Simulation summary

When TiRu6Si5 in Cmmm (-0.5% uniaxial strain along [010]) is calculated with r2SCAN meta-GGA, the density of states within about 0.4 eV of the Fermi level is 0.166 states/eV per atom, the energy relative to the unstrained cell is 0.305 meV/atom and the uniaxial stress, positive in tension is -1.498 GPa.

We ran vdW-DF3-opt2 on Pd2AuCuSn4 in P312, no. 149 and found that its density of states within about 0.4 eV of the Fermi level is 0.388 states/eV per atom.

When AsS in Cmc21 (at 4.5 GPa) is calculated with rev-vdW-DF2 (remark: doubtful: it relaxed to a cell whose proportions differ from the given one's by over 8%), the density of states within about 0.4 eV of the Fermi level is 0.342 states/eV per atom.

We ran OFR2 on Al3Ga4N4As3 in Imm2 and found that its density of states within about 0.4 eV of the Fermi level is 0.098 states/eV per atom.

When TaVO4 in Pmc21, no. 26 is calculated with DFT (PBEsol), the density of states within about 0.4 eV of the Fermi level is 0.475 states/eV per atom, the spin polarisation near the Fermi level is 94.75 %, the shear modulus (Hill average) is 40.80 GPa, the Young's modulus (Hill average) is 106.1 GPa, the largest spin moment on one atom is 1.506 μB and the Poisson's ratio (Hill average) is 0.300.

We ran DFT-LDA on Ta2Sn3SSe9 in P3m1, no. 156 and found that its density of states within about 0.4 eV of the Fermi level is 0.296 states/eV per atom.

When Sc3HfAg4 in P4/mmm, no. 123 is calculated with TM, the density of states within about 0.4 eV of the Fermi level is 1.048 states/eV per atom.

When TaWMo2Se8 in P-6m2, no. 187 is calculated with r2SCAN+rVV10, the density of states within about 0.4 eV of the Fermi level is 0.199 states/eV per atom.

We ran BLYP on Mn2Zn5Ga in Pbam, no. 55 and found that its density of states within about 0.4 eV of the Fermi level is 0.469 states/eV per atom, its spin polarisation near the Fermi level is -18.79 % and its largest spin moment on one atom is 2.910 μB.

We ran r2SCAN meta-GGA on WCoGe in Pnma, no. 62 (using the VCoGe cell parameters) and found that its density of states within about 0.4 eV of the Fermi level is 0.653 states/eV per atom.

We ran mBEEF on TaNb6Co6 in R-3m, no. 166 (+1.5% isotropic strain within the (10-10) plane) and found that its density of states within about 0.4 eV of the Fermi level is 1.021 states/eV per atom.

We ran TASK on PbGe14Si in P3m1 and found that its density of states within about 0.4 eV of the Fermi level is 0.065 states/eV per atom.

We ran r2SCAN meta-GGA on TaNi3Ge2 in P63/mmc, no. 194 and found that its density of states within about 0.4 eV of the Fermi level is 0.544 states/eV per atom.

When W4IrRhAl6 in P-3m1 is calculated with DFT-LDA, the density of states within about 0.4 eV of the Fermi level is 0.426 states/eV per atom.

We ran HSE12 on Mo2NbSnS8 in Amm2, no. 38 and found that its density of states within about 0.4 eV of the Fermi level is 0.205 states/eV per atom.

We ran DFT (PBEsol) on Lu2AsTe in P3m1, no. 156 and found that its density of states within about 0.4 eV of the Fermi level is 0.376 states/eV per atom, its highest zone-centre vibration of the computed cell is 210.0 cm⁻¹ and its energy relative to the P63/mmc order is 51.95 meV/atom.

When CrPt6Cu in P4/mmm, no. 123 (P4/mmm site ordering, fraction of unlike pairs = 67%) is calculated with DFT (PBEsol), the density of states within about 0.4 eV of the Fermi level is 1.092 states/eV per atom, the spin polarisation near the Fermi level is 29.56 %, the largest spin moment on one atom is 2.267 μB, the magnetocrystalline anisotropy (positive for an easy axis) is 0.166 meV/atom, the magnetocrystalline anisotropy per volume (positive for an easy axis) is 1.864 MJ/m³ and the orbital moment of the most magnetic element is 0.168 μB.

When NbWS2Se2 in Pm (+1.6% biaxial strain in the (001) plane, other dimensions held) is calculated with DFT-LDA, the density of states within about 0.4 eV of the Fermi level is 0.379 states/eV per atom.

We ran DFT (PBEsol) on Zr2FeAl3 in P63/mmc, no. 194 (remark: not the ground state) and found that its density of states within about 0.4 eV of the Fermi level is 0.947 states/eV per atom and its spin polarisation near the Fermi level is 5.82 %.

When La3Cu in Pnma, no. 62 is calculated with r2SCAN meta-GGA, the density of states within about 0.4 eV of the Fermi level is 1.177 states/eV per atom.

We ran DFT-LDA on In4Al2N3As3 in P3m1, no. 156 and found that its density of states within about 0.4 eV of the Fermi level is 0.149 states/eV per atom.

We ran r2SCAN meta-GGA on KAuBa2Sb2 in P-6m2, no. 187 and found that its density of states within about 0.4 eV of the Fermi level is 0.491 states/eV per atom.

We ran HSE06 hybrid DFT on Ir2PtMn in Pmmm, no. 47 and found that its density of states within about 0.4 eV of the Fermi level is 0.593 states/eV per atom and its largest spin moment on one atom is 3.900 μB.

When CePd2Al3In5 in Cm is calculated with HSE06 hybrid DFT, the density of states within about 0.4 eV of the Fermi level is 0.213 states/eV per atom, the spin polarisation near the Fermi level is 0.02 % and the largest spin moment on one atom is 1.008 μB.

We ran OFR2 on BaSr2RuSb2O6 in P3m1, no. 156 (+3% biaxial strain in (0001), no Poisson relaxation) and found that its density of states within about 0.4 eV of the Fermi level is 0.364 states/eV per atom.

We ran HSE06 hybrid DFT on Cu9In2Ge in P4/mmm, no. 123 (+2% biaxial strain in (110), no Poisson relaxation) and found that its density of states within about 0.4 eV of the Fermi level is 0.267 states/eV per atom, its energy relative to the unstrained cell is 8.628 meV/atom and its mean in-plane stress, positive in tension is 4.680 GPa.

When TaNb2MoS8 in Pmm2, no. 25 (uniaxially strained by -0.5% along [100]) is calculated with TM, the density of states within about 0.4 eV of the Fermi level is 0.563 states/eV per atom.

When Ta7Cu6 in R-3m is calculated with r2SCAN meta-GGA, the density of states within about 0.4 eV of the Fermi level is 0.723 states/eV per atom.

When Ta2MnCuPt12 in I4/mmm, no. 139 (-1% isotropic strain within the (001) plane) is calculated with r2SCAN meta-GGA, the density of states within about 0.4 eV of the Fermi level is 0.572 states/eV per atom, the spin polarisation near the Fermi level is 6.41 % and the largest spin moment on one atom is 4.134 μB.

When Nb3MnSi2Sn2 in P-6m2, no. 187 (using the Nb3TiSi2Sn2 cell parameters) is calculated with DFT (PBEsol), the density of states within about 0.4 eV of the Fermi level is 0.536 states/eV per atom, the spin polarisation near the Fermi level is -1.44 % and the largest spin moment on one atom is 2.140 μB.

When AgSnBi in P4/nmm is calculated with DFT (PBEsol), the density of states within about 0.4 eV of the Fermi level is 0.507 states/eV per atom.

When WFeB2 in Pnma (+1% uniaxial strain along [001]) is calculated with DFT (PBEsol), the density of states within about 0.4 eV of the Fermi level is 0.479 states/eV per atom, the energy relative to the unstrained cell is 0.884 meV/atom and the uniaxial stress, positive in tension is 3.049 GPa.